DFT results

PET-MAD-S 1.6+D3(BJ) (machine-learned potential) run on GaS (P63mc) finished: energy of formation = -0.8 eV/atom; vs measured: GaS (P63/mmc): formation enthalpy = -194.1 kJ/mol (298 K)